Calculated properties

Q: What does r²SCAN+rVV10 give for one He atom in In₂O₃ glass (at one cell's bottleneck, in a ring of 3 In and 3 O atoms, centred 1.82 Å from the nearest atom of the undisturbed glass, closest contact He to O 2.03 Å) (remark: not checked against measurements; a learned potential made the glass)?
A: The bottleneck energy of the easiest permeation path through the glass, relative to the permeant in vacuum is 1.80 eV, the migration barrier from the lowest-energy site to the highest saddle point on the most favorable path through the glass is 1.73 eV and the ZPVE contribution to the permeation energy barrier is 0.09 eV.

Q: What does rev-vdW-DF2 on r²SCAN+rVV10 geometries give for one H2 molecule in Sc₂O₃ glass (at one cell's bottleneck, in a ring of 3 Sc and 3 O atoms, centred 1.83 Å from the nearest atom of the undisturbed glass, closest contact H to O 1.87 Å) (remark: not checked against measurements; a learned potential made the glass; bonds of the glass change; for the intact gas, which may also react with the glass)?
A: The bottleneck energy of the easiest permeation path through the glass, relative to the permeant in vacuum is 2.05 eV and the migration barrier from the lowest-energy site to the highest saddle point on the most favorable path through the glass is 1.29 eV.

Q: What does PBE0-D3(BJ) on r²SCAN+rVV10 geometries give for one Xe atom in fluorosilicate glass (SiOF) with 7% F (modelled as Si36F8O68) (at one cell's bottleneck, in a ring of 10 Si and 10 O atoms, centred 1.55 Å from the nearest atom of the undisturbed glass, closest contact Xe to F 2.80 Å) (remark: not checked against measurements; the glass is a bond-switching model)?
A: The bottleneck energy of the easiest permeation path through the glass, relative to the permeant in vacuum is 2.11 eV and the migration barrier from the lowest-energy site to the highest saddle point on the most favorable path through the glass is 2.39 eV.

Q: What does rev-vdW-DF2 on r²SCAN+rVV10 geometries give for one HF molecule in As₂Se₃ glass (single-cell bottleneck, center-to-nearest-atom distance 2.54 Å in the pristine glass, closest approach 2.44 Å between H and Se) (remark: not checked against measurements; a learned potential made the glass)?
A: The bottleneck energy of the easiest permeation path through the glass, relative to the permeant in vacuum is 0.11 eV and the migration barrier from the lowest-energy site to the highest saddle point on the most favorable path through the glass is 0.63 eV.

Q: What does PBE0-D3(BJ) on r²SCAN+rVV10 geometries give for one NO molecule in SiO₂ (amorphous, Si:OH = 6:1, model formula Si₃₆O₇₅H₆) (at one cell's bottleneck, in a ring of 10 Si and 10 O atoms, centred 2.34 Å from the nearest atom of the undisturbed glass, closest contact N to O 2.51 Å) (remark: not checked against measurements; the glass is a bond-switching model; the search can miss sites where the gas takes an electron or reacts)?
A: The bottleneck energy of the easiest permeation path through the glass, relative to the permeant in vacuum is 0.32 eV and the migration barrier from the lowest-energy site to the highest saddle point on the most favorable path through the glass is 0.61 eV.

Q: What does PBE0-D3(BJ) on r²SCAN+rVV10 geometries give for one Ne atom in GeS₂ glass (remark: not checked against measurements; a learned potential made the glass; in some cells the top is approximate, as no saddle converged, or the barrier is only a lower bound for its path)?
A: The median Ea for permeation (highest transition state on the easiest route through the glass vs. the free gas, n = 5 cells) is 0.30 eV.

Task: estimate the r²SCAN+rVV10 result for one N2 molecule in Y₂O₃ glass (at one cell's bottleneck, in a ring of 4 Y and 4 O atoms, centred 1.6 Å from the nearest atom of the undisturbed glass, closest contact N to O 2.19 Å) (remark: not checked against measurements; a learned potential made the glass; bonds of the glass change; the gas is partly an ion, which semilocal DFT favours; a lower path may be missing).
Answer: bottleneck energy of the easiest permeation path through the glass, relative to the permeant in vacuum 3.31 eV, migration barrier from the lowest-energy site to the highest saddle point on the most favorable path through the glass 2.33 eV and ZPVE contribution to the permeation energy barrier 0.07 eV

Q: What does r²SCAN+rVV10 give for one Ar atom in Ta₃N₅ glass (at one cell's bottleneck, in a ring of 5 Ta and 5 N atoms, centred 1.58 Å from the nearest atom of the undisturbed glass, closest contact Ar to N 2.49 Å) (remark: not checked against measurements; a learned potential made the glass; bonds of the glass change; a lower path may be missing)?
A: The bottleneck energy of the easiest permeation path through the glass, relative to the permeant in vacuum is 6.58 eV, the migration barrier from the lowest-energy site to the highest saddle point on the most favorable path through the glass is 5.43 eV and the ZPVE contribution to the permeation energy barrier is 0.03 eV.

Q: What does PBE0-D3(BJ) on r²SCAN+rVV10 geometries give for one HF molecule in standard-density a-SiO₂ network prepared by the bond-switch technique (at one cell's bottleneck, in a ring of 8 Si and 8 O atoms, centred 2.02 Å from the nearest atom of the undisturbed glass, closest contact H to O 1.50 Å) (remark: not checked against measurements; the glass is a bond-switching model)?
A: The bottleneck energy of the easiest permeation path through the glass, relative to the permeant in vacuum is 0.33 eV and the migration barrier from the lowest-energy site to the highest saddle point on the most favorable path through the glass is 0.78 eV.

Q: What does r²SCAN on r²SCAN+rVV10 geometries give for one Ne atom in amorphous TiSi2O6 (at one cell's bottleneck, in a ring of 2 Ti, 4 Si and 6 O atoms, centred 1.91 Å from the nearest atom of the undisturbed glass, closest contact Ne to O 2.45 Å) (remark: not checked against measurements; a learned potential made the glass)?
A: The bottleneck energy of the easiest permeation path through the glass, relative to the permeant in vacuum is 0.45 eV.

Q: What does r²SCAN+rVV10 give for one He atom in SnO₂ glass (at one cell's bottleneck, in a ring of 4 Sn and 4 O atoms, centred 1.54 Å from the nearest atom of the undisturbed glass, closest contact He to O 1.95 Å) (remark: not checked against measurements; a learned potential made the glass; bonds of the glass change)?
A: The bottleneck energy of the easiest permeation path through the glass, relative to the permeant in vacuum is 1.51 eV, the migration barrier from the lowest-energy site to the highest saddle point on the most favorable path through the glass is 1.16 eV and the ZPVE contribution to the permeation energy barrier is 0.08 eV.

Q: What does PBE0-D3(BJ) on r²SCAN+rVV10 geometries give for one N2 molecule in amorphous WO3 (at one cell's bottleneck, centred 3.27 Å from the nearest atom of the undisturbed glass, closest contact N to O 3.15 Å) (remark: not checked against measurements; a learned potential made the glass; its cells are open ones, with large voids; the gas only turns or shifts at the saddle; a lower path may be missing; the top is approximate, as no saddle converged)?
A: The bottleneck energy of the easiest permeation path through the glass, relative to the permeant in vacuum is -0.19 eV and the migration barrier from the lowest-energy site to the highest saddle point on the most favorable path through the glass is 0.12 eV.

Task: estimate the PBE0-D3(BJ) on r²SCAN+rVV10 geometries result for one H2O molecule in GeSe₂ glass (single-cell bottleneck, center-to-nearest-atom distance 2.05 Å in the pristine glass, closest approach 2.26 Å between H and Se) (remark: not checked against measurements; a learned potential made the glass; a lower path may be missing).
Answer: bottleneck energy of the easiest permeation path through the glass, relative to the permeant in vacuum 0.23 eV and migration barrier from the lowest-energy site to the highest saddle point on the most favorable path through the glass 0.74 eV

Task: estimate the r²SCAN+rVV10 result for one Ne atom in LaAlO₃ glass (at one cell's bottleneck, in a ring of 2 Al, 2 La and 4 O atoms, centred 1.82 Å from the nearest atom of the undisturbed glass, closest contact Ne to O 2.22 Å) (remark: not checked against measurements; a learned potential made the glass).
Answer: bottleneck energy of the easiest permeation path through the glass, relative to the permeant in vacuum 1.64 eV, migration barrier from the lowest-energy site to the highest saddle point on the most favorable path through the glass 1.52 eV and ZPVE contribution to the permeation energy barrier 0.04 eV

Task: estimate the rev-vdW-DF2 on r²SCAN+rVV10 geometries result for one Kr atom in amorphous Nb2O5 (at one cell's bottleneck, in a ring of 6 Nb and 6 O atoms, centred 2.06 Å from the nearest atom of the undisturbed glass, closest contact Kr to O 2.77 Å) (remark: not checked against measurements; a learned potential made the glass; bonds of the glass change).
Answer: bottleneck energy of the easiest permeation path through the glass, relative to the permeant in vacuum 1.43 eV and migration barrier from the lowest-energy site to the highest saddle point on the most favorable path through the glass 1.67 eV

Q: What does PBE0-D3(BJ) on r²SCAN+rVV10 geometries give for one triplet O2 molecule in La₂Si₂O₇ glass (at one cell's bottleneck, in a ring of 3 La, 2 Si and 5 O atoms, centred 1.63 Å from the nearest atom of the undisturbed glass, closest contact O to O 2.34 Å) (remark: not checked against measurements; a learned potential made the glass; bonds of the glass change; the search can miss sites where the gas takes an electron or reacts; one of the path's saddles is unconfirmed, so the barrier may be too low; a lower path may be missing)?
A: The bottleneck energy of the easiest permeation path through the glass, relative to the permeant in vacuum is 2.36 eV and the migration barrier from the lowest-energy site to the highest saddle point on the most favorable path through the glass is 1.80 eV.